Q: What does PBEsol+DMFT give for Rh3Al in P4/mbm?
A: The max. long-lived d moment (PM state) is 0.091 μB, the maximum short-time (τ = 0) d-shell moment is 1.250 μB and the quasiparticle mass enhancement is 1.172.

Task: estimate the DFT-HSE06 result for Fe<sub>7</sub>Ga in I4/mmm (+3% biaxial strain in the (110) plane).
Answer: density of states within about 0.2 eV of the Fermi energy 0.406 states/eV per atom, spin polarisation in the vicinity of the Fermi level -40.42 %, largest on-site spin moment 3.131 μB, energy difference ΔE with respect to the unstrained lattice -2.073 meV atom⁻¹ and average in-plane stress (tensile positive) 1.042 GPa

Q: What does r²SCAN+D3(BJ) give for MgCd<sub>2</sub>ZnSe<sub>4</sub> in Pm (at 0.5 GPa)?
A: The mean electronic dielectric constant ε<sub>∞</sub> is 5.718 and the direction-averaged n(0) is 2.391.

Task: estimate the LC-ωPBE result for LiGaC in F-43m.
Answer: computed energy band gap 6.11 eV

Q: What does DFT-PBEsol give for IrPd in P-6m2?
A: The elastic stiffness c13 is 208.7 GPa, the elastic stiffness c33 is 433.0 GPa, the elastic stiffness c44 is 58.40 GPa, the direction-averaged Drude plasma frequency is 6.546 eV, the in-plane Drude plasma frequency is 6.524 eV and the c-axis unscreened plasma energy is 6.588 eV.

Q: What does vdW-DF2 give for Rb<sub>2</sub>HgSe in Fm-3m (remark: without LO-TO splitting)?
A: The highest-frequency Γ mode without LO–TO splitting is 86 cm⁻¹.

Q: What does HSE12 give for In<sub>3</sub>Al<sub>4</sub>P<sub>4</sub>Sb<sub>3</sub> in R3m (remark: doubtful)?
A: The computed lowest direct band-gap energy E<sub>dir</sub> is 0.347 eV.

Q: What does PET-MAD-S 1.6 (machine-learned potential) give for Mg<sub>2</sub>NbN<sub>3</sub> in Cmcm?
A: The formation energy from the elements is -1.24 eV per atom.

Q: What does AM05 give for BaIBr in Pnma?
A: The mean atomic volume is 36.9 Å3/atom.

Q: What does MACE-MPA-0 (machine-learned potential) give for CsInRuH<sub>6</sub> in P312 (remark: without LO-TO splitting)?
A: The highest-frequency Γ mode without LO–TO splitting is 1930 cm⁻¹.

Q: What does DFT (LDA) give for Zn<sub>4</sub>Cu<sub>2</sub>Ga in I4/mmm (on the lattice of Au4Cu2Ga)?
A: The density of states within about 0.2 eV of the Fermi energy is 0.310 states/eV per atom.

Task: estimate the DFT-r2SCAN result for Cs<sub>3</sub>KLi<sub>2</sub>P<sub>2</sub> in Pm (remark: without LO-TO splitting).
Answer: highest-frequency Γ mode without LO–TO splitting 513 cm⁻¹

Q: What does DFT-HSE06 give for MgHfPtPd in F-43m (remark: doubtful: it includes the strain energy of another functional's geometry)?
A: The formation energy from the elements is -1.00 eV per atom.

Task: estimate the SevenNet-0 (machine-learned potential) result for NaSrZnBi in F-43m.
Answer: mean atomic volume 30.5 Å3/atom

Task: estimate the DFT-r2SCAN result for Ti<sub>2</sub>Ge in Fmmm.
Answer: mean atomic volume 16.2 Å3/atom

Task: estimate the DSH result for HfTi<sub>2</sub>ZrO<sub>8</sub> in Imm2.
Answer: computed lowest direct band-gap energy E<sub>dir</sub> 4.992 eV